Simulation summary

With HISS + transition-state theory with r2SCAN prefactors, we obtain for an O vacancy in amorphous In-Zn oxide (In:Zn = 1:3) (153-atom sample no. 2) (remark: a learned potential made the glass; not checked against measurements; the highest saddle's energy is only estimated) a log10 of the defect's diffusivity in cm²/s (charge +2, at 100 °C) of -25.7, a log10 of the defect's diffusivity in cm²/s (charge +2, at 200 °C) of -20.5, a log10 of the defect's diffusivity in cm²/s (charge +2, at 300 °C) of -17.2 and a log10 of the defect's diffusivity in cm²/s (charge +2, at 400 °C) of -14.8.
With HSE06 + transition-state theory with r2SCAN prefactors, we obtain for H interstitial in amorphous Ga₂O₃ (averaged over samples) (remark: a learned potential made the glass; the activation energy is too high, to judge by measurements) a log10 of the defect's diffusivity in cm²/s (at 100 °C, Fermi level at the conduction band minimum, with trapping at charge -1) of -21.1, a log10 of the defect's diffusivity in cm²/s (at 200 °C, Fermi level at the conduction band minimum, with trapping at charge -1) of -16.9, a log10 of the defect's diffusivity in cm²/s (at 300 °C, Fermi level at the conduction band minimum, with trapping at charge -1) of -14.2 and a log10 of the defect's diffusivity in cm²/s (at 400 °C, Fermi level at the conduction band minimum, with trapping at charge -1) of -12.2.